Simulation summary

r2SCAN predicts that trigonal Tl3MgCd2F9 in P-3m1, No. 164 has a volume of 16 Å³/atom.